Task: estimate the r²SCAN on HSE06 geometries result for a defect pair of W substituting for Hf and Mg substituting for Hf in m-hafnium(IV) oxide (charge +1, spin 1/2, about C1 symmetry, nucleus: W with 7 O at 1.80 to 2.24 Å, part of the defect, 3.7 Å from the atom with the most spin) (remark: this charge is never the stable one).
Answer: net spin on the atom (in its Voronoi cell) -0.001 electrons

Q: What does DFT-HSE06 give for a defect pair of S substituting for C and Ga substituting for Si in 4H-carborundum (P63mc) (4H polytype, charge 0, spin 1/2, on the hexagonal site of C and the hexagonal site of Si, about C1 symmetry, nucleus: Si with 4 C at 1.87 to 1.89 Å, 3.1 Å from the atom with the most spin) (remark: may not be the lowest state of this charge; the cell is far too small for this state; sensitive to the k-mesh)?
A: The net spin on the atom (in its Voronoi cell) is 0.016 electrons, the net s spin on the atom (in its PAW sphere) is 0.004 electrons, the net p spin on the atom (in its PAW sphere) is 0.003 electrons and the net d spin on the atom (in its PAW sphere) is 0.002 electrons.